trigonal TaSi₅C₆ [P3m1, trigonal], neutral Si-on-Ta antisite (Si(Ta)), supercell size: 48 atoms by GFN1-xTB (tight binding) -> density of states N(E) averaged over approximately EF ± 0.4 eV 0.142 states/eV per atom
tetragonal ordered Rb₀.₅K₀.₅Br₀.₅I₀.₅ [P4/mmm, tetragonal], (110) facet, d_slab = 3.5 Å by PBE -> surface formation energy 0.10 J m⁻²
CuPt-ordered InAs₀.₅Sb₀.₅ by PBE (remark: doubtful) -> density of states N(E) averaged over approximately EF ± 0.2 eV 0.025 states/eV per atom
ε-iron monosilicide, (001) facet, d_slab = 4.4 Å by PBEsol -> net magnetic moment μ 0.74 μB per atom
Li2CP2 [Fmmm] by PET-OMat-S (machine-learned potential) -> mean atomic volume 24.2 Å^3/atom
monoclinic ordered CuGa₀.₅Al₀.₅O₂ [P2/m, monoclinic], neutral Ga vacancy (V(Ga)), relative to the pure elements, supercell of 32 atoms by MACE-MPA-0+D3(BJ) (machine-learned potential) -> E_f 5.32 eV
CrOCl (chromium(III) oxychloride), neutral O vacancy (V(O)) in a sheet, supercell size: 24 atoms by LDA -> total magnetization of the cell 24 μB, max. atomic spin moment ms 2.802 μB
rhombohedral ordered Ge₀.₁Si₀.₉ [R3m, rhombohedral], Ga substituting for Si (Ga(Si)) (site 5 of 9), 1 of 36 replaced by PBEsol -> ΔE_sub 0.63 eV
monoclinic LiPSe₂ [Cc, monoclinic], As substituting for Se (As(Se)) (2-fold site), biaxially strained by +2.4% in the ordered crystal's own (100) plane, 1 out of 16 by RPBE -> total magnetization of the cell 1 μB, max. atomic spin moment ms 0.157 μB
orthorhombic RuB₂ (ruthenium diboride) [Pmmn, orthorhombic], neutral Ru vacancy (V(Ru)), supercell size: 24 atoms by PBEsol -> density of states N(E) averaged over approximately EF ± 0.4 eV 0.264 states/eV per atom
monoclinic CsRbTeSe₄ [Cm, monoclinic] by PBEsol -> transverse wave speed cT in a polycrystalline solid 1.382 km s⁻¹, elastic-constant Debye temperature TD 142.8 K
SnBiInTe4 [R3m], sheet, 2 layers by r²SCAN (remark: doubtful) -> conduction band minimum below the vacuum level 4.49 eV